monoclinic ordered In0.25Al0.625Ga0.125Te0.375Se0.125S0.5 (#8) / rVV10 / formation energy -0.58 eV/atom
trigonal F6GaLiTl2 (#164) / DFT (r2SCAN) / formation energy -2.59 eV/atom
Hf4TiN5 (I4/m) / r²SCAN+SOC (remark: doubtful: it includes the strain energy of another functional's geometry) / formation energy -1.88 eV/atom
Au5Cu6Zn (Immm) / PET-OMAD-S (machine-learned potential) / formation energy -0.08 eV/atom
monoclinic ordered In0.25Al0.75As0.5Sb0.5 (#8) / hybrid DFT (HSE06) / formation energy -0.37 eV/atom
monoclinic FeSb3Se3TeY8 (#12) / DFT (PBEsol) / formation energy -1.21 eV/atom
cubic Ba2MnO6Zr (#225) / hybrid DFT (HSE06) (remark: not the ground state) / formation energy -2.83 eV/atom
cubic PbSnTi6 (#210) / SevenNet-0 (machine-learned potential) / formation energy -0.23 eV/atom
monoclinic InPt5 (#12) / vdW-DF-cx (remark: doubtful: it includes the strain energy of another functional's geometry) / formation energy -0.22 eV/atom
trigonal Ca6OSn2 (#164) / DFT (LDA) (remark: doubtful: it includes the strain energy of another functional's geometry) / formation energy -1.21 eV/atom
SnSiGe2Se8 (C2) / DFT (r2SCAN) / formation energy -0.38 eV/atom
LaSc2Ga4 (Immm) / vdW-DF2 (remark: doubtful: it includes the strain energy of another functional's geometry) / formation energy -0.47 eV/atom